{"formula": "aluminum oxide bromide", "sg": "Pmmn, orthorhombic", "xc": "r2SCAN+D3(BJ)", "volume per atom [Å3/atom]": 16.4}
{"formula": "BaCaTi2O6", "sg": "Amm2, orthorhombic", "case": "-1.5% biaxial strain in the (010) plane", "xc": "GGA-PBEsol", "volume per atom [Å3/atom]": 11.8}
{"formula": "AgPbSeF", "sg": "P4/nmm", "xc": "TM", "volume per atom [Å3/atom]": 19.6}
{"formula": "Cd3Be2Se4Te", "sg": "Imm2, orthorhombic", "xc": "HSE", "volume per atom [Å3/atom]": 24.5}
{"formula": "Cr3FeCo4", "sg": "I4/mmm, tetragonal", "case": "+3% biaxial strain in the (001) plane", "xc": "MEAM (force field)", "remark": "doubtful: it relaxed to a cell whose proportions differ from the given one's by over 8%", "volume per atom [Å3/atom]": 11.3}
{"formula": "CaZn2O3", "sg": "Immm", "xc": "MACE-MPA-0 (machine-learned potential)", "volume per atom [Å3/atom]": 12.0}
{"formula": "Si3Ge2Sn", "sg": "I-4m2", "xc": "SevenNet-0 (machine-learned potential)", "volume per atom [Å3/atom]": 23.5}
{"formula": "Sc2Ni8ZnAu", "sg": "P-4m2", "xc": "N12", "volume per atom [Å3/atom]": 12.6}